Simulation summary

r²SCAN run on Cu on Hf's site in amorphous Hf41Si11N48, mean over sites (remark: not checked against measurements; a learned potential made the glass; some hops differ from the host atom's; only 2 sites gave a value; sites were chosen for an easy hop of the host's atom) finished: attractive interaction energy with a neighbouring Hf vacancy (negative if repulsive) = -0.46 eV, activation energy offset from hafnium self-diffusion by vacancy hopping (migration energy difference minus vacancy binding energy) = -0.88 eV